First-principles data

[DFT (PBE)] Ge₃Si₃N₈ (R3, #146), +1.5% uniaxial strain along [0001]: me* = 0.33 mₑ
[r2SCAN meta-GGA] Sr₂MgGe₂O₇ (P4̄2₁m, #113), -0.5% uniaxial strain along [001]: me* = 0.42 mₑ